Computed values

Within r2SCAN meta-GGA, tetragonal CaCu$_{2}$Al$_{2}$ [P4/nmm] is found to have a small-sphere absorption in water over the 400–700 nm range of 29 μm²/μm³ and a small-sphere absorption in water over the 700–1350 nm range of 3.7 μm²/μm³. Within r2SCAN meta-GGA, Sr2Pd4PtGe3 [P-4m2] is found to have a small-sphere absorption in water over the 400–700 nm range of 30 μm²/μm³ and a small-sphere absorption in water over the 700–1350 nm range of 6.0 μm²/μm³. YBi2O4Te [P4/mmm] was studied in r2SCAN meta-GGA, where its small-sphere absorption in water over the 400–700 nm range equals 4.1 μm²/μm³ and its small-sphere absorption in water over the 700–1350 nm range equals 18 μm²/μm³. Within r2SCAN meta-GGA, orthorhombic InGa$_{14}$Al [Amm2] is found to have a small-sphere absorption in water over the 400–700 nm range of 1.8 μm²/μm³ and a small-sphere absorption in water over the 700–1350 nm range of 0.62 μm²/μm³.